DFT results

Formula	Space group	System	Theory	Remark	Result
3C-SiC	-	(110) facet, 13.9 Å film, hydrogen-capped	vdW-DF	doubtful: it includes the strain energy of another functional's geometry	surface formation energy with respect to the bulk and H2 molecules -0.053 J/m^2
GaAlAsBi	R3m	(11-20) facet, 10.5 Å film	PET-OMat-S (machine-learned potential)	-	surface energy 0.33 J/m^2
MoGeO4	Cmmm	(010) facet, 13.4 Å film	DFT-PBE	not the ground state	E_vac − EF 5.19 eV
ZnAl6SiN8	Pm	oxygen dopant on a nitrogen site (site 1 of 6), 1 in 16	PBE+D3(BJ)	-	computed largest spacing between adjacent energy levels near the Fermi level 3.192 eV; computed energy gap between occupied and unoccupied states 0.000 eV